SnZrHfO6 (P3m1) by MACE-MPA-0 (machine-learned potential) => Voigt–Reuss–Hill shear modulus 94.28 GPa, E<sub>VRH</sub> 250.4 GPa, C<sub>11</sub> 374.6 GPa, C<sub>12</sub> 156.2 GPa, C<sub>13</sub> 208.4 GPa, C<sub>33</sub> 289.1 GPa
CaZrO<sub>2</sub>S (P4/mmm, tetragonal) by PBE => Voigt–Reuss–Hill shear modulus 61.73 GPa, E<sub>VRH</sub> 156.4 GPa, C<sub>11</sub> 315.9 GPa, C<sub>12</sub> 74.15 GPa, C<sub>13</sub> 33.99 GPa
ordered In<sub>0.8</sub>Ga<sub>0.2</sub>As (R3m, rhombohedral) by PET-MAD-S 1.6 (machine-learned potential) => Voigt–Reuss–Hill shear modulus 26.56 GPa, E<sub>VRH</sub> 68.89 GPa, C<sub>11</sub> 96.13 GPa, C<sub>12</sub> 39.01 GPa, C<sub>13</sub> 32.10 GPa, C<sub>33</sub> 109.9 GPa
LaVO<sub>2</sub>S (P4/mmm, tetragonal) by PET-OMat-S (machine-learned potential) (remark: not the ground state) => Voigt–Reuss–Hill shear modulus 54.04 GPa, E<sub>VRH</sub> 141.6 GPa, C<sub>11</sub> 241.6 GPa, C<sub>12</sub> 139.6 GPa, C<sub>13</sub> 32.75 GPa, C<sub>33</sub> 242.6 GPa